Compound  Case  Functional  Remark  Result
SiO$_2$/Si$_3$N$_4$  added Br atom (bonded to 1 Si at 2.19 Å; 1.0 Å into the amorphous SiO2 from the interface) at a Si dangling bond (backed by two N and one O) with added Br (charge 0; 0.2 Å into the amorphous SiO2 from the interface) in a stack  r2SCAN ΔSCF on HSE06 geometries  atoms' shifts narrowly missed their lab check; one small model of the interface  Br 3d5/2 core-electron binding energy (CEBE) relative to E$_v$ of amorphous Si$_3$N$_4$, after one-point calibration to experiment 68.47 eV
MgO(111) (hydroxylated, bridging OH: 13.1 nm⁻²)  Br atom (no bond to the surface; accepting 3 H bonds from O) of reacted HBr (split into Br (with no bond to the surface) and H (on O)), adsorbate coverage of 1.09 per nm²  PBEsol ΔSCF on r2SCAN+rVV10 geometries  its lab check passed, but had no case like this; other products may be lower  E$_B$(Br 3d5/2) (adsorbate-free surface E$_{vac}$ = 0, calibrated to one experimental line) 70.90 eV